Calculated properties

1. Cu$_3$Ti (space group P4/mmm, #123): r²SCAN ρλ perpendicular to the c-axis 6.438 10⁻¹⁶ Ω m², bulk resistivity × MFP, c direction 10.37 10⁻¹⁶ Ω m²
2. ordered Al$_{0.75}$In$_{0.25}$N (space group P$\bar{4}$3m, #215): r²SCAN longitudinal sound speed in the polycrystalline material 8.568 km s⁻¹, transverse elastic wave velocity in the polycrystal 4.830 km s⁻¹, elastic Debye temperature θ$_D$ 707.4 K